Computed values

We ran HISS on H at an interstitial site in amorphous In-Ga-Zn oxide (In:Ga:Zn = 3:1:2 at. ratio) (mean over sites) (remark: a learned potential made the glass; not checked against measurements; only 8 of 28 sites gave a value; in r2SCAN it would probably ionise first at some sites; a larger cell would probably lower r2SCAN's barrier at most sites) and found that its min. single-hop energy barrier for hydroxyl formation from H bound to metal, charge state -1 is 1.49 eV. We ran DFT-HSE06 on H interstitial in amorphous Ga-Zn-O (Ga:Zn = 1:1) (mean over 4 sites with 3 Zn around the hydroxyl's O) (remark: a learned potential made the glass; not checked against measurements) and found that its minimum activation energy for a single proton jump to another O, charge state +1 is 0.79 eV. We ran DFT-HSE06 on H at an interstitial site in amorphous In-Ga-Zn oxide (In:Ga:Zn = 2:1:2 at. ratio) (mean over sites) (remark: a learned potential made the glass; not checked against measurements; only 4 of 28 sites gave a value; in r2SCAN it would probably ionise first at some sites; a larger cell would probably lower r2SCAN's barrier at most sites) and found that its min. single-hop energy barrier for hydroxyl formation from H bound to metal, charge state -1 is 1.59 eV. When O-site vacancy in the amorphous phase of InGaZnO₄ (mean over 7 sites with 2 Ga + 1 Zn around the O site) is calculated with DFT-HSE06 (remark: a learned potential made the glass; not checked against measurements), the lowest single-step vacancy migration energy, charge state +2 is 0.84 eV.